Simulation summary

r²SCAN gives YbNi2Si2 (No. 139) a density of 7.850 g/cm³ and a mean distance to the nearest neighbour of 2.430 Å.